Crystal, Symmetry, System, Functional, Remark, Result
an isolated pair of neutral Al and Ti atoms, -, "lowest electronic state found, relative to the separate atoms", scalar-relativistic ωB97M-V, not checked against measurements, two-body interaction energy at 1.6 Å separation 5.773 eV; two-body interaction energy at 1.8 Å separation 2.548 eV; two-body interaction energy at 2 Å separation 0.637 eV; two-body interaction energy at 2.2 Å separation -0.357 eV
tetragonal (P42/nmc) Hf0.5Zr0.5O2:Ca with Ca at a cation-site fraction of 9.38% and compensating V_O at an O-site fraction of 4.69%, -, "zero pressure, one Zr15Hf14Ca3O61 SQS", r2SCAN+rVV10, "this method missed its lab check; a more distorted form of the stress-free polar phase is lower; the tetragonal cell is distorted, and is tetragonal only on average; nearer to cubic than to tetragonal", energy relative to the polar orthorhombic Pca2_1 phase -83.2 meV per formula unit
gas-phase dissociative ionization e⁻ + Mo(iPrCp)2H → Mo(iPrCp)2 + H⁺ + 2 e⁻, -, -, ωB97M-V//ωB97X-D3(BJ), not checked against measurements, thermodynamic energy threshold E_thr at 0 K 16.08 eV
"NH2/OH/NH-terminated amorphous Si2N2O (1.7, 3.4 and 3.4 groups/nm², respectively)", -, "bis(ethylcyclopentadienyl)ruthenium adsorbed, surface cell area 1.18 nm²", transition-state theory on HSE06-D3(BJ)//r2SCAN+rVV10, not checked against measurements; one patch of a glass that a learned potential made; the slab has a lower form, k_B T² d ln k_des/dT for molecular desorption at 250 °C 0.93 eV; common logarithm of k_des in s⁻¹ for the molecularly adsorbed species leaving intact at 150 °C 6.3; common logarithm of k_des in s⁻¹ for the molecularly adsorbed species leaving intact at 250 °C 8.5; common logarithm of k_des in s⁻¹ for the molecularly adsorbed species leaving intact at 350 °C 9.9; common logarithm of k_des in s⁻¹ for the molecularly adsorbed species leaving intact at 450 °C 10.9
4H-SiC, -, "iron atom occupying a silicon lattice site, polytype 4H, h site of the Si sublattice, defect charge +1, spin moment 1 μ_B, 1×10²⁰ defects per cm³, excluding scattering by free carriers", r2SCAN + T-matrix and Boltzmann transport, this method missed its lab check on dopants that give free carriers; the defect's scattering is probably a little low; leaves out scattering by the defect's spin or reorientation, defect contribution to the mean phonon scattering rate at 2 THz 0.15 ns⁻¹; defect contribution to the mean phonon scattering rate at 3 THz 0.89 ns⁻¹; defect contribution to the mean phonon scattering rate at 4 THz 4.0 ns⁻¹; defect contribution to the mean phonon scattering rate at 6 THz 140 ns⁻¹; defect contribution to the mean phonon scattering rate at 8 THz 110 ns⁻¹; defect contribution to the mean phonon scattering rate at 12 THz 82 ns⁻¹
t-ZrO2 (P42/nmc), -, "film constrained in plane to the (101) net of the polar phase, biaxially strained by +1%, in its own energetically favored orientation", LDA, not checked against measurements, direction-averaged optical permittivity 5.58
gas-phase dissociation W(tBu)F5⁺ (in loosely held pieces) → W(tBu)F4 + F⁺, -, -, ωB97M-V//ωB97X-D3(BJ), not checked against measurements, dissociation energy D_0 13.65 eV
GaP, F-43m, "aluminum on a gallium site at an antiphase domain boundary lying on (110), with an in-plane translation away from the ideal structure, q = 0", HSE06 on r2SCAN geometries (VASP), not checked against measurements, "E_seg at the site nearest the fault plane, negative for binding 0.305 eV; E_seg at the most stable site near the fault, negative for binding 0.003 eV"
AuIn2, Fm-3m, r2SCAN structure, r2SCAN with spin–orbit coupling + Boltzmann transport with a constant mean free path, the same calculation in r2SCAN missed its lab check, ordinary Hall coefficient for ω_cτ ≪ 1 at 295 K (R_H < 0 for electrons) 0.794 ×10⁻¹⁰ m³/C
amorphous InGaZnO4 of low density (5.53 g/cm³), -, "O atom (neighbours Ga at 1.80 Å (which has 3 O), Zn at 2.20 Å (5 O), In at 2.22 Å (5 O), In at 2.40 Å (6 O); 2.51 Å from the defect) at an O vacancy (charge +2; the missing O was bonded to 2 In, 1 Ga and 1 Zn; nearest metals Ga at 2.2 Å, In at 2.3 Å, In at 2.6 Å, Zn at 3.7 Å and Zn at 3.7 Å), 1 eV broadening, energy scale calibrated to ZnO's measured peak", r2SCAN with a full core hole, such values missed their lab check; a learned potential made the glass; includes a lasting rearrangement of the glass, leading-edge position of the O K-edge XAS at σ_abs = 0.25 Mb 531.13 eV; normalized first moment of the O K-edge XAS spectrum over 528–548 eV 537.96 eV; position of the 1st of 2 absorption peaks at the O K edge 532.8 eV; O K-edge NEXAFS peak energy (2nd peak out of 2) 538.0 eV
wurtzite AlN with Ga on 50% of the cation sites, -, "stress-free, one quasi-random Al24Ga24N48 cell, uniform polarization reversal through the layered hexagonal structure", PBEsol, not checked against measurements, "switching barrier E_b 364.3 meV per formula unit; energy of the polarization-reversed state with respect to the starting state, for a fixed dopant arrangement 0.0 meV per formula unit"
α-cristobalite SiO2(101) with 4.9 Q³ silanols/nm², -, "C atom (in C8H8O2Ru; bonded to 2 H and 2 C; one of 2 alike) of the adsorbed product of the step Ru(chd)(CO)3 → Ru(chd)(CO)2* + CO (chd = 1,3-cyclohexadiene), surface coverage 0.61 nm⁻²", r2SCAN ΔSCF on r2SCAN+rVV10 geometries, not checked against measurements; the product may have lower forms, core-level C 1s binding-energy shift (relative to C bonded to 2 H and 2 C in gaseous Ru(chd)(CO)3) -0.56 eV; initial-state part of the C 1s shift (relative to C bonded to 2 H and 2 C in gaseous Ru(chd)(CO)3) -0.04 eV; final-state (screening) part of the C 1s shift (relative to C bonded to 2 H and 2 C in gaseous Ru(chd)(CO)3) -0.52 eV
(111)-oriented polar orthorhombic Hf0.5Zr0.5O2 (space group Pca2_1) between short-circuited nitrogen-terminated WN(0001) electrodes, -, "6 cation planes thick, ordered alloy, NiAs-type WN strained to fit the film, abrupt single-domain model, polarization counted from cubic fluorite, at the interface that the polarization points toward", r2SCAN+rVV10, not checked against measurements; an electrode reconstructed, "interfacial Zr–N contact density (Zr in the film, N in the electrode) 8.8 per nm²; shortest Zr(film)–N(electrode) distance 2.30 Å; ⟨d⟩ of Zr(film)–N(electrode) contacts 2.51 Å; interfacial Zr–W contact density (Zr in the film, W in the electrode) 8.8 per nm²; shortest Zr(film)–W(electrode) distance 3.35 Å; ⟨d⟩ of Zr(film)–W(electrode) contacts 3.71 Å"
zinc blende AlP, -, cobalt atom occupying an aluminum lattice site, r2SCAN, -, "minimum Co–P interatomic distance in charge state +1 2.23 Å; Co displacement from the ideal lattice site, charge state +1 0.03 Å; minimum Co–P interatomic distance in charge state 0 2.27 Å; Co displacement from the ideal lattice site, charge state 0 0.01 Å; minimum Co–P interatomic distance in charge state -1 2.31 Å; Co displacement from the ideal lattice site, charge state -1 0.02 Å"
HfZrO4, Pc, "gallium atom occupying a hafnium lattice site, polar orthorhombic phase, Hf and Zr in alternate (001) planes, charge 0, spin 1/2, about C1 symmetry, nucleus: O with 2 Hf at 2.02 to 2.23 Å and 1 Zr at 2.17 Å, 2.61 Å from the atom with the most spin", DD-PBE0 on HSE06 geometries, "a lower, rearranged state exists", ¹⁷O Fermi contact term -13.3 MHz; ¹⁷O axial hyperfine parameter b with A∥ = a + 2b -14.2 MHz; C_Q(¹⁷O) 1.84 MHz; Voronoi spin population of the atom 0.082 electrons
an intermediate of the gas-phase ligand exchange AlH(CH3)2 + Al(C2H5)3 → Al(C2H5)(CH3)2 + AlH(C2H5)2, -, "singlet, with both the old and the new bonds", ωB97X-D3(BJ), -, S − S(separated reactants) at 298 K and 1 bar -193.4 J/(mol K); Al–Al distance (additional bond between the reactants) 2.57 Å; MBO of the additional inter-reactant Al–Al bond 0.23; sum of Hirshfeld atomic charges Σq over the fragment from reactant 1 -0.05 e